Task: estimate the PBEsol result for ZnMg3O4 in Pmmm (ε_biax = +2% in the (100) plane).
Answer: maximum first-shell O–neighbour separation r_max 2.155 Å and εzz (z normal to the (100) plane) -0.988 %

Task: estimate the r2SCAN result for NbTa3O10 in P1 (uniaxially strained by -3% along [100]).
Answer: maximum first-shell O–neighbour separation r_max 2.195 Å and mean lateral strain ε_lat 0.847 %

Q: What does r2SCAN give for beta-aluminum titanate (ε_biax = +1.2% in the (001) plane)?
A: The maximum first-shell O–neighbour separation r_max is 2.125 Å and the εzz (z normal to the (001) plane) is -0.926 %.

Task: estimate the r2SCAN result for Te2SeSO8 in Cm (uniaxially strained by +1% along [010]).
Answer: maximum first-shell O–neighbour separation r_max 2.063 Å and mean lateral strain ε_lat -0.172 %

Q: What does r²SCAN+D3(BJ) give for C4H6N4O3S2 in P-1 (pressurized to 2 GPa)?
A: The maximum first-shell O–neighbour separation r_max is 1.436 Å and the volume strain εV is -9.254 %.

Task: estimate the r2SCAN result for Ta2MoO8 in Cmm2 (+2.4% biaxial strain in the (100) plane).
Answer: maximum first-shell O–neighbour separation r_max 2.293 Å and εzz (z normal to the (100) plane) -1.370 %

Task: estimate the r2SCAN result for BiMn2Na3O6 in C2 (ε_biax = +0.75% in the (001) plane).
Answer: maximum first-shell O–neighbour separation r_max 2.006 Å and εzz (z normal to the (001) plane) -0.417 %

Q: What does HSE06 give for NbLa3O7 in Cmcm?
A: The maximum first-shell O–neighbour separation r_max is 2.430 Å.

Q: What does HSE06 give for MnBa2P2O8 in C2/m (ε_biax = -0.8% in the (001) plane)?
A: The maximum first-shell O–neighbour separation r_max is 1.550 Å and the εzz (z normal to the (001) plane) is 0.595 %.

Task: estimate the r2SCAN result for CF-type monocalcium aluminate (pressurized to 4 GPa).
Answer: maximum first-shell O–neighbour separation r_max 1.969 Å and volume strain εV -1.851 %

Task: estimate the r²SCAN+D3(BJ) result for C15H10O2 in P-1 (pressurized to 0.5 GPa).
Answer: maximum first-shell O–neighbour separation r_max 1.235 Å and volume strain εV -3.283 %

Task: estimate the r2SCAN result for PtPdRb2O4 in Amm2 (ε_biax = +2.4% in the (100) plane).
Answer: maximum first-shell O–neighbour separation r_max 1.972 Å and εzz (z normal to the (100) plane) -0.537 %

Q: What does r2SCAN give for cupric oxide in Cmce (uniaxially strained by -0.5% along [100])?
A: The maximum first-shell O–neighbour separation r_max is 1.966 Å and the mean lateral strain ε_lat is 0.264 %.

Task: estimate the HSE06 result for red lead in Pbam (uniaxially strained by +0.5% along [100]).
Answer: maximum first-shell O–neighbour separation r_max 2.497 Å

Q: What does r2SCAN give for manganese(II) oxide in Cm (pressurized to 8 GPa)?
A: The maximum first-shell O–neighbour separation r_max is 2.002 Å and the volume strain εV is -6.262 %.

Q: What does r2SCAN give for CaIn2SiO6 in Cc (at 8 GPa)?
A: The maximum first-shell O–neighbour separation r_max is 2.440 Å and the volume strain εV is -6.838 %.

Q: What does r2SCAN give for brookite TiO2 in Pbca?
A: The maximum first-shell O–neighbour separation r_max is 2.053 Å.

Q: What does r2SCAN give for foordite tin niobate (uniaxially strained by -1.2% along [100])?
A: The maximum first-shell O–neighbour separation r_max is 2.209 Å and the mean lateral strain ε_lat is 0.298 %.

Task: estimate the HSE06+D3 result for C8H6O4S2W in P-1.
Answer: maximum first-shell O–neighbour separation r_max 1.148 Å

Task: estimate the r2SCAN result for MnBa3Sb2O6 in P-3m1 (pressurized to 9 GPa) (remark: doubtful).
Answer: maximum first-shell O–neighbour separation r_max 2.084 Å

Task: estimate the r2SCAN result for ZnRuLaSr3O8 in Amm2 (ε_biax = +1.6% in the (100) plane).
Answer: maximum first-shell O–neighbour separation r_max 2.408 Å and εzz (z normal to the (100) plane) -1.363 %

Task: estimate the r2SCAN result for Gd2S3-type yttrium oxide (ε_biax = +0.8% in the (001) plane).
Answer: maximum first-shell O–neighbour separation r_max 2.624 Å and εzz (z normal to the (001) plane) -0.804 %

Q: What does HSE06+D3 give for B2S2O9 in C2 (+1% biaxial strain in the (001) plane)?
A: The maximum first-shell O–neighbour separation r_max is 1.513 Å and the εzz (z normal to the (001) plane) is -0.693 %.

Task: estimate the r2SCAN result for Pd3Ba2O5 in Cmmm (pressurized to 5 GPa).
Answer: maximum first-shell O–neighbour separation r_max 2.036 Å and volume strain εV -5.066 %